First-principles data

When an ordered monolayer of the amine C12H27N (R-NH2 → RNH2*, R = dodecyl) on (0001) face of bare ruthenium (4.54 × 10¹⁴ molecules/cm², 2 per cell) is calculated with BEEF-vdW on rev-vdW-DF2 geometries (remark: not checked against measurements), the reaction energy per molecule (from the uncoated surface and the gas, negative if favourable) is -1.32 eV and the work function of the uncoated surface is 5.23 eV.
When F incorporated interstitially just under the mixed Al–Rh termination of RhAl(110) (areal fluorine concentration 1.3 nm⁻², lowest-energy configuration with the atom 2.15–4.3 Å below the surface) is calculated with r²SCAN+rVV10 on rescaled rev-vdW-DF2 geometries (remark: the same calculation in rev-vdW-DF2 missed its lab check on pure metals), the absorption energy (F taken from gaseous HF minus ½ H2, negative if exothermic) is 3.78 eV.
We ran BEEF-vdW on rev-vdW-DF2 geometries on an ordered monolayer of the carboxylic acid C13H10O2 (R-COOH → RCOO* + H*, R = biphenyl-4-yl, H* on a surface anion) on HfO2(-111) (monoclinic, clean surface) (4.58 × 10¹⁴ molecules/cm², 2 per cell) (remark: not checked against measurements) and found that its reaction energy per molecule (from the uncoated surface and the gas, negative if favourable) is -2.12 eV.
When the reaction Si-CH3 + H2S → Si-SH + CH4 of one molecule with one Si-CH3 bond in low-k organosilicate glass (SiCOH) with a 2:3 CH3:Si ratio (Si27C18O45H54 supercell) (attack on Si bonded to 3 O and 1 C, cleaving one 1.84 Å bond to C that carries 3 H and 1 Si, at 109°, 112° and 112° to that bond, site chosen for low TS energy) is calculated with transition-state theory on r²SCAN+rVV10 (remark: not checked against measurements; the glass is a bond-switching model; may be several orders of magnitude too high; no tunnelling or back reaction), the log10 of the rate constant in s⁻¹ (once the molecule is beside the bond, 25 °C) is -26.0 and the log10 of the rate per bond in s⁻¹ (in equilibrium with the gas at 1 bar, 25 °C) is -29.5.
We ran PBEsol on the band of the Ge-H stretch of GeH bonded to Ge and two Si (one mode per cell) at the reacting site after the step NH3(g) → NH2* + H* (at the two atoms of one dimer (bare Ge and bare Ge)) on otherwise H-covered Si(001)-2×1 (2.4 nm² cell) (remark: the product may have lower forms) and found that its mean length of the stretching bonds is 1.545 Å.
We ran LAK on r²SCAN geometries on an O atom (bonded to 1 In, 1 Ga and 2 Zn; 2.85 Å from the defect) at an O vacancy holding one H (charge +1; as H on metal; the missing O was bonded to 1 Ga and 2 Zn; nearest metals Ga at 1.7 Å, Zn at 1.9 Å, Zn at 2.9 Å, Ga at 3.4 Å and Zn at 3.4 Å) in amorphous In-Ga-Zn oxide (In:Ga:Zn = 1:1:4) (remark: such values missed their lab check; a learned potential made the glass) and found that its quadrupole coupling C_Q of ¹⁷O is 1.35 MHz.
When a single Mo adatom on W(110) with Ge in a quarter of its top layer is calculated with r²SCAN+rVV10 (remark: the adatom is metastable, as it's lower once it enters or rearranges the surface; the added element's arrangement is assumed), the distance to the nearest W atom (at its lowest site) is 2.42 Å, the height above the clean surface's outermost atom (at its lowest site) is 1.54 Å, the Bader charge (at its lowest site) is -0.02 e and the magnitude of its Hirshfeld spin moment (at its lowest site) is 0.00 μB.
We ran r²SCAN on r²SCAN+rVV10 geometries on a Hf atom (in Cl3Hf; bonded to 3 Cl, and to 2 O of the surface) of the adsorbed product of the step O-H* + HfCl4 → O-HfCl3* + HCl on hydroxylated rutile SnO2(110), with 4.7 terminal OH and 4.7 bridging OH per nm² (adsorption density 0.78 nm⁻²) (remark: the product may have lower forms) and found that its Bader charge of Hf (ground state) is 2.46 e, its Bader charge of Hf (with the core hole, counting its charge) is 2.52 e and its adsorbate's gain of Bader electrons with the core hole (which overstates the charge transfer) is 0.40.
We ran LDA on AlN (wurtzite), Mg content 12.5% and Mo content 4.17% of cation sites (σ = 0, single SQS configuration, Al40Mg6Mo2N48) and found that its static permittivity perpendicular to c (at fixed strain) is 9.24 and its static permittivity along c (at fixed strain) is 12.02.
When LaPdGa6 (P4/mmm) (r2SCAN-relaxed structure) is calculated with r²SCAN, the product ρλ of resistivity and mean free path (constant mean free path, along a) is 14.3 ×10⁻¹⁶ Ω m², the product ρλ of resistivity and mean free path (constant mean free path, along c) is 31.1 ×10⁻¹⁶ Ω m² and the product ρλ of resistivity and mean free path (constant mean free path, from the conductivity's mean over directions) is 17.5 ×10⁻¹⁶ Ω m².
We ran RPBE//r²SCAN+rVV10 on the reaction 1/2 F2(g) → F(surface) on initially bare Mo(100), after adsorbing 7.6 F per nm² (0.79 nm² cell) (remark: r2SCAN+rVV10 missed its lab check; r2SCAN+rVV10's magnetism here may be an artefact) and found that its mean reaction energy (from zero up to this coverage) is -4.02 eV and its mean reaction energy (from 5.1 per nm² up to this coverage) is -4.04 eV.
When PtO2⁻ formation by electron attachment to gas-phase PtO3 with loss of a neutral oxygen atom is calculated with CCSD(T)//ωB97X-D3(BJ) (remark: not checked against measurements; some of this molecule's thresholds have a large triples correction), the thermochemical threshold energy at 0 K is -0.52 eV.